First-principles data

compound & symmetry & case & theory & E$_{form}$ (mid-gap Fermi level, growth conditions favoring the defect) [eV] & interstitial E$_f$ at E$_F$ = E$_g$/2 (elemental chemical potential) [eV] \\
\hline
Sr2Hf3O8 & C2/m & interstitial As & the study of a defect (r2SCAN, against HSE06's band edges) & 3.19 & 3.19 \\